According to MACE-MPA-0 (machine-learned potential), BaSrTi2O6 (BST 50/50) (space group Pm) has a heat of formation of -3.26 eV/atom.
At the DFT-r2SCAN level, NbMoN2 (space group Pmm2) (with the lattice vectors of WMoN2) shows a DOS within ~0.2 eV of EF of 0.384 states/eV per atom and a mean magnitude of the group velocity on the Fermi surface of 4.782 10⁵ m/s.
At the DFT-PBE level, Fe2MnNi3B6 (space group Amm2) shows a magnetic moment of 0.22 μB/atom.
According to DFT-PBEsol, ZrWMo (space group Imma) (+0.5% (001) biaxial strain) has a DOS within ~0.2 eV of EF of 0.504 states/eV per atom, an E(ε) − E(0) of 0.719 meV atom⁻¹ and an average in-plane stress (σxx + σyy)/2 (tensile > 0) of 1.411 GPa.
According to GFN1-xTB (tight binding), ordered InP0.5As0.5 (space group P-4m2) (+3% [100] uniaxial strain) has an atomic volume of 27.5 Å^3/atom.
According to revPBE, K2PbCuCl6 (space group Fm-3m) (with the lattice vectors of K2PbCuBr6) (remark: doubtful) has a DOS within ~0.2 eV of EF of 0.389 states/eV per atom.
According to DFT-PBEsol, CoNiSi (space group Amm2) (with the lattice vectors of PtNiSi) has a ⟨dNN⟩ of 2.372 Å and a mean first-shell distance at the Co site of 2.596 Å.
According to DFT-PBEsol, SiC3 (space group P-4m2) (+1.5% (001) biaxial strain) has an E(ε) − E(0) of 6.367 meV atom⁻¹ and an average in-plane stress (σxx + σyy)/2 (tensile > 0) of 8.808 GPa.
At the DFT-PBEsol level, RhCo2 (space group P-3m1) shows a magnetic moment of 1.28 μB/atom.
According to DFT-PBEsol, Co5Pd3 (space group C2/m) (-3% uniaxial strain along [010]) has a longest Pd bond length in the first coordination shell of 2.673 Å and a mean lateral strain ε_lat of 0.877 %.
According to GW (G0W0@PBE), LaOCl (lanthanum oxide chloride) (space group P4/nmm) has a computed Eg^dir of 6.516 eV.
At the DFT-HSE06 level, InB2PAs2 (space group P3m1) (on the lattice of GaB2PAs2) shows a computed Eg^dir of 0.959 eV.
According to DFT-r2SCAN, BiTaTe4 (space group R-3m) has a DOS within ~0.2 eV of EF of 0.625 states/eV per atom.
According to DFT-PBEsol, TiNbMo2 (space group P2/m) has an avg. NN distance at the Ti site (8 neighbors) of 2.740 Å.
According to rev-vdW-DF2, Al2PCl (space group P3m1) has a D_calc of 1.784 g cm⁻³, a ⟨dNN⟩ of 2.494 Å, a unit cell dimension a of 3.860 Å, a c of 34.74 Å and an avg. NN distance at the Al site (3 neighbors) of 2.494 Å.
According to PET-MAD-S 1.6 (machine-learned potential), Ni2Ge (dinickel germanide) (space group P63/mmc) (-2% (0001) biaxial strain) has an atomic volume of 11.2 Å^3/atom.
At the DFT-PBEsol level, Li4InVO6 (space group Cm) (remark: doubtful) shows a hole eff. mass (directional harmonic avg.) of 2.326 mₑ.
According to DFT-PBEsol, MgBe2P2 (space group P-3m1) (-0.8% [11-20] uniaxial strain) has a computed band gap of 0.47 eV.
According to PET-OMat-S (machine-learned potential), RuCuGa6 (space group P-6m2) (remark: without LO-TO splitting) has a highest phonon wavenumber at q = 0 (without LO–TO splitting) of 219 cm-1.
At the PET-OMat-S (machine-learned potential) level, hexagonal tungsten monocarbide (space group P-6m2) (-1% (0001) biaxial strain) shows an E(ε) − E(0) of 5.582 meV atom⁻¹ and an average in-plane stress (σxx + σyy)/2 (tensile > 0) of -8.622 GPa.
At the rev-vdW-DF2 level, SrZrSb2 (space group R-3m) shows a DOS within ~0.2 eV of EF of 0.241 states/eV per atom and a mean magnitude of the group velocity on the Fermi surface of 5.995 10⁵ m/s.
According to PET-OMAD-S (machine-learned potential), PtZnGa2 (space group P-3m1) has an elastic stiffness coefficient c11 of 74.35 GPa, an elastic stiffness coefficient c12 of 78.72 GPa, an elastic stiffness coefficient c13 of 64.90 GPa, an elastic stiffness coefficient c33 of 214.4 GPa and an elastic stiffness coefficient c44 of 20.07 GPa.
At the WC level, Ni3Al (trinickel aluminide) (space group Fm-3m) shows a DOS within ~0.2 eV of EF of 0.712 states/eV per atom and a mean magnitude of the group velocity on the Fermi surface of 3.092 10⁵ m/s.
According to PET-OMat-S (machine-learned potential), Pb2SSe (space group R3m) (remark: doubtful: it relaxed to a cell whose proportions differ from the given one's by over 8%; without LO-TO splitting) has a highest phonon wavenumber at q = 0 (without LO–TO splitting) of 199 cm-1.